Simulation summary

PBE0-D3(BJ)/SMD//B3LYP-D4 run on the aqueous cleavage of the Si-Si bond of SiH-Si under the dimer of a nine-atom cage cut from Si(100) and capped with H (a cluster model of silicon) by F⁻, 3 further explicit waters, etchant at 1 mol/L, direct path with no adduct (remark: this method missed its lab check; the change with temperature is unreliable) finished: log10 of the Eyring rate per bond in s⁻¹ (80 °C, 1 mol/L of etchant) = -6.8
r2SCAN-D4/SMD//B3LYP-D4 run on wet-etch step in which aqueous F⁻ breaks the Hf-N bond of Hf(OH)3-NH2 (a surface cluster model of surface-oxidized hafnium nitride), explicit solvation by 3 further H2O, 1 mol dm⁻³ etchant, mechanism in which the metal first coordinates the new ligand (remark: this method missed its lab check; the change with temperature is unreliable; the metal has fewer neighbors than in many solids, so may react far more easily than its film; the metal may hold too few waters; ωB97M-V's barriers on metals are below measured ones) finished: log10 of the Eyring rate per bond in s⁻¹ (80 °C, 1 mol/L of etchant) = 6.7
r2SCAN-D4/SMD//B3LYP-D4 run on Si-O bond breaking by the H3PO4/H3O⁺ pair in the water-solvated Si(CH3)3-OSiH3 cluster model of a low-dielectric-constant organosilicate, 3 more waters included explicitly, 1 mol dm⁻³ etchant with its components already associated, proceeds directly with no adduct (remark: this method missed its lab check; the change with temperature is unreliable) finished: log10 of the Eyring rate per bond in s⁻¹ (80 °C, 1 mol/L of preassociated etchant) = -2.1, log10 of the Eyring rate per bond in s⁻¹ (160 °C, 1 mol/L of preassociated etchant) = -1.0
PBE0-D3(BJ)/SMD//B3LYP-D4 run on aqueous-phase Si–H bond scission by HCl in the native silicon oxide model cluster Si(OSiH3)3-H, 3 more waters included explicitly, 1 mol dm⁻³ etchant with its components already associated, proceeds directly with no adduct (remark: this method missed its lab check; the change with temperature is unreliable) finished: log10 of the Eyring rate per bond in s⁻¹ (80 °C, 1 mol/L of preassociated etchant) = -7.7
r2SCAN-D4/SMD//B3LYP-D4 run on the aqueous cleavage of the Si-Si bond of SiH(OH)-SiH2 in the ring SiH(OH)(SiH2)4 (a cluster model of amorphous silicon) by OH⁻, 3 further explicit waters, etchant at 1 mol/L, direct path with no adduct (remark: this method missed its lab check; the change with temperature is unreliable; a lower path may exist) finished: log10 of the Eyring rate per bond in s⁻¹ (80 °C, 1 mol/L of etchant) = 1.7
r2SCAN-D4/SMD//B3LYP-D4 run on the aqueous cleavage of the Si-N bond of Si(OH)2-NH in the ring Si(OH)2NH(SiH2NH)2 (a cluster model of silicon nitride) by HF with H3O⁺, 3 further explicit waters, etchant at 1 mol/L, its parts already together, associative path (remark: this method missed its lab check; the change with temperature is unreliable; ωB97M-V's Si-N barriers are far below those from measured etch rates) finished: log10 of the Eyring rate per bond in s⁻¹ (80 °C, 1 mol/L of preassociated etchant) = 8.0
DLPNO-CCSD(T)/CBS//B3LYP-D4 plus ωB97M-V/SMD solvation run on aqueous cleavage of the Si-O bond of SiH2(SiH3)-OH (a cluster model of silicon) by HF with H3O⁺, extra explicit H2O: 3, etchant: 1 mol/L, preassociated, mechanism: associative (remark: this method missed its lab check; the change with temperature is unreliable) finished: log10 of the Eyring rate per bond in s⁻¹ (80 °C, 1 mol/L of preassociated etchant) = 3.2
DLPNO-CCSD(T)/CBS//B3LYP-D4 plus ωB97M-V/SMD solvation run on aqueous-phase scission of the silicon–oxygen bond in Si(OH)3-OSiH3 (a molecular model for SiO2) by the OH⁻ ion, no further explicit waters, etchant at 1 mol/L, associative path (remark: this method missed its lab check; the change with temperature is unreliable; with so few waters the separated reactants lie too high, so the etchant seems too reactive) finished: log10 of the Eyring rate per bond in s⁻¹ (80 °C, 1 mol/L of etchant) = 4.3
LC-ωPBE-D3(BJ)/SMD//B3LYP-D4 run on the aqueous oxidation of the Si-Ge bond of SiH2F-GeH3 (a cluster model of SiGe) by H2O2, 3 further explicit waters, etchant at 1 mol/L, multistep oxidation (remark: this method missed its lab check; the change with temperature is unreliable; ωB97M-V's barriers for Ge and SiGe are far above those from measured etch rates) finished: log10 of the Eyring rate per bond in s⁻¹ (80 °C, 1 mol/L of etchant) = -3.9
r2SCAN-D4/SMD//B3LYP-D4 run on the aqueous cleavage of the Hf-O bond of Hf(OH)3-OZr(OH)3 (a cluster model of doped or mixed HfO2) by HF, 3 further explicit waters, etchant at 1 mol/L, a path on which the metal first binds the new group (remark: this method missed its lab check; the change with temperature is unreliable; the metal has fewer neighbors than in many solids, so may react far more easily than its film; the metal may hold too few waters; ωB97M-V's barriers on metals are below measured ones; forms with a further bridge, which can be much lower, were left out) finished: log10 of the Eyring rate per bond in s⁻¹ (80 °C, 1 mol/L of etchant) = 2.7
ωB97M-V/C-PCM//B3LYP-D4 run on aqueous cleavage of the Si-H bond of Si(OSiH3)3-H (a cluster model of silicon's native oxide) by water (helped by F⁻), associative pathway, 3 additional explicit waters, etchant concentration 1 mol/L (remark: this method missed its lab check; the change with temperature is unreliable) finished: log10 of the Eyring rate per bond in s⁻¹ (80 °C, 1 mol/L of etchant) = -2.1
PBE0-D3(BJ)/SMD//B3LYP-D4 run on aqueous cleavage of the Si-H bond of Si(SiH3)(CH3)(OH)-H (a cluster model of silicon with carbon) by HF, associative pathway, 3 additional explicit waters, etchant concentration 1 mol/L (remark: this method missed its lab check; the change with temperature is unreliable) finished: log10 of the Eyring rate per bond in s⁻¹ (80 °C, 1 mol/L of etchant) = 1.1